Simulation summary

Task: estimate the r²SCAN result for 57Fe Mössbauer spectroscopy of C$_6$FeKLaN$_6$ (space group P-31c).
Answer: Fe Mössbauer shift δ (w.r.t. alpha-Fe) -0.23 mm/s, Mössbauer quadrupole splitting of iron -0.05 mm/s, electric field gradient (EFG) V$_{zz}$ at iron nuclei -0.32 ×10²¹ V/m² and iron electric field gradient (EFG) asymmetry parameter 0.00

Task: estimate the r2SCAN+rVV10 result for 57Fe Mössbauer spectroscopy of C$_{18}$H$_9$Cl$_3$FeI$_2$ (space group P-1).
Answer: Fe Mössbauer shift δ (w.r.t. alpha-Fe) 0.40 mm/s, Mössbauer quadrupole splitting of iron 1.83 mm/s, electric field gradient (EFG) V$_{zz}$ at iron nuclei 10.9 ×10²¹ V/m² and iron electric field gradient (EFG) asymmetry parameter 0.21

Q: What does r²SCAN give for 57Fe Mössbauer spectroscopy of Fe$_4$HfP$_{12}$ (space group Im-3)?
A: The Fe Mössbauer shift δ (w.r.t. alpha-Fe) is -0.06 mm/s, the Mössbauer quadrupole splitting of iron is 0.75 mm/s, the electric field gradient (EFG) V$_{zz}$ at iron nuclei is 4.48 ×10²¹ V/m² and the iron electric field gradient (EFG) asymmetry parameter is 0.00.

Task: estimate the r2SCAN+rVV10 result for the 57Fe Mössbauer spectrum of C16H12FeO2Se (space group P-1).
Answer: Fe Mössbauer shift δ (w.r.t. alpha-Fe) -0.01 mm/s, Mössbauer quadrupole splitting of iron 1.50 mm/s, electric field gradient (EFG) V$_{zz}$ at iron nuclei 8.76 ×10²¹ V/m² and iron electric field gradient (EFG) asymmetry parameter 0.42

Task: estimate the r²SCAN result for 57Fe Mössbauer spectroscopy of FeO$_5$PbPu (space group C2/c).
Answer: Fe Mössbauer shift δ (w.r.t. alpha-Fe) 0.30 mm/s, Mössbauer quadrupole splitting of iron 0.43 mm/s, electric field gradient (EFG) V$_{zz}$ at iron nuclei 2.53 ×10²¹ V/m², iron electric field gradient (EFG) asymmetry parameter 0.26 and spin magnetic moment in the Fe atomic sphere 3.63 μB

Task: estimate the r²SCAN result for 57Fe Mössbauer spectroscopy of CoFeP$_2$Sr (space group I-4m2).
Answer: Fe Mössbauer shift δ (w.r.t. alpha-Fe) 0.15 mm/s, Mössbauer quadrupole splitting of iron -0.22 mm/s, electric field gradient (EFG) V$_{zz}$ at iron nuclei -1.31 ×10²¹ V/m² and iron electric field gradient (EFG) asymmetry parameter 0.00

Q: What does r²SCAN give for 57Fe Mössbauer spectroscopy of full-Heusler AlFe$_2$Nb?
A: The Fe Mössbauer shift δ (w.r.t. alpha-Fe) is 0.02 mm/s and the Mössbauer quadrupole splitting of iron is 0.00 mm/s.

Q: What does r²SCAN give for 57Fe Mössbauer spectroscopy of Ag$_3$FeTi$_8$ (space group P4/mmm)?
A: The Fe Mössbauer shift δ (w.r.t. alpha-Fe) is -0.30 mm/s, the Mössbauer quadrupole splitting of iron is 0.18 mm/s, the electric field gradient (EFG) V$_{zz}$ at iron nuclei is 1.06 ×10²¹ V/m² and the iron electric field gradient (EFG) asymmetry parameter is 0.00.

Task: estimate the r2SCAN+rVV10 result for 57Fe Mössbauer spectroscopy of C$_{28}$H$_{20}$Cl$_6$FeN$_4$ (space group P-1).
Answer: Fe Mössbauer shift δ (w.r.t. alpha-Fe) 0.40 mm/s, Mössbauer quadrupole splitting of iron 1.82 mm/s, electric field gradient (EFG) V$_{zz}$ at iron nuclei 10.8 ×10²¹ V/m² and iron electric field gradient (EFG) asymmetry parameter 0.28

Q: What does r²SCAN give for 57Fe Mössbauer spectroscopy of AlFeIrZr (space group F-43m)?
A: The Fe Mössbauer shift δ (w.r.t. alpha-Fe) is 0.34 mm/s and the Mössbauer quadrupole splitting of iron is 0.00 mm/s.

Task: estimate the r²SCAN result for 57Fe Mössbauer spectroscopy of CoFeP$_2$ (space group P2$_1$/m).
Answer: Fe Mössbauer shift δ (w.r.t. alpha-Fe) 0.20 mm/s, Mössbauer quadrupole splitting of iron -0.42 mm/s, electric field gradient (EFG) V$_{zz}$ at iron nuclei -2.33 ×10²¹ V/m² and iron electric field gradient (EFG) asymmetry parameter 0.78

Q: What does r²SCAN give for 57Fe Mössbauer spectroscopy of FeMnNbTi (space group F-43m)?
A: The Fe Mössbauer shift δ (w.r.t. alpha-Fe) is -0.28 mm/s and the Mössbauer quadrupole splitting of iron is 0.00 mm/s.